DFT results

cubic CsH(110) with a tetragonal GeO2(110) overlayer, coincidence cell 2 / r2SCAN+rVV10 with HSE06 band edges / valence-band edge of the film above that of the substrate -2.86 eV / conduction-band edge of the film above that of the substrate -2.34 eV
MoSi2N4/MoxW1−xS2 (x = 0.5) vdW heterojunction / r2SCAN+rVV10 / binding energy between the layers 20.2 meV Å⁻² / interface spacing 3.35 Å / interface dipole potential step -0.0815 eV
tetragonal Co2B(101) deposited on tetragonal Fe2B(101) / r2SCAN+rVV10 / work per unit area to separate the interface into two free surfaces 6.19 J m-2 / shortest nearest-neighbour distance across the interface 2.08 Å / ΔΦ (film relative to the substrate) 0.240 eV
MgGa2SnN4 (I-42m, no. 121) / HSE06 / computed bandgap energy 2.4 eV
cubic GaSb(100) with a tetragonal PbTiO3(210) overlayer, coincidence cell 4 / r2SCAN+rVV10 with HSE06 band edges / valence-band edge of the film above that of the substrate -2.19 eV / conduction-band edge of the film above that of the substrate 0.0533 eV
LaOBr on ZrS3 / r2SCAN+rVV10 / binding energy between the layers 12.4 meV Å⁻² / interface spacing 3.44 Å / interface dipole potential step -0.0262 eV
tetragonal ZrSiS(001) on an orthorhombic InGaN2(100) [wurtzite (11-20)] substrate / r2SCAN+rVV10 with HSE06 band edges (remark: this method failed a lab check: a barrier's change between two metals on one substrate) / electron Schottky barrier 1.01 eV / hole Schottky barrier 0.582 eV
hexagonal Zn(0001) deposited on monoclinic Ni3Sn4(100) / r2SCAN+rVV10 / shortest nearest-neighbour distance across the interface 2.32 Å
MoxW1−xS2 (x = 0.25)/WSSe vdW heterojunction / HSE06 with r2SCAN's spin-orbit shift / computed bandgap of the bottom layer 1.90 eV / computed bandgap of the top layer 2.05 eV
CdBeS2 (Pna21, no. 33) / r2SCAN / E_form -1.0 eV per atom
NaNiSbO4 (Imma, no. 74) / r2SCAN / crystallographic density Dx 5.17 g/cm3 / formation energy with respect to competing phases 54 meV/atom / cohesive energy of the solid 4.36 eV per atom
cubic VN(100) deposited on tetragonal BiOI(001) / r2SCAN+rVV10 / shortest nearest-neighbour distance across the interface 3.13 Å / interfacial dipole energy -0.495 eV
YTaN2 (Pnma, no. 62), (010) face / r2SCAN / WF 3.5 eV
cubic RuAl(110) deposited on 2H-AgAlO2(10-10) / r2SCAN+rVV10 (remark: this method failed a lab check: work of separation) / work per unit area to separate the interface into two free surfaces 1.89 J m-2
cubic MgTe2(100) deposited on cubic KHgF3(100) / r2SCAN+rVV10 / work per unit area to separate the interface into two free surfaces 1.86 J m-2 / shortest nearest-neighbour distance across the interface 1.84 Å / interfacial dipole energy 0.960 eV
cubic ZnS(110) with an orthorhombic CaTiO3(100) overlayer / r2SCAN+rVV10 with HSE06 band edges / valence-band edge of the film above that of the substrate -2.32 eV / conduction-band edge of the film above that of the substrate -1.80 eV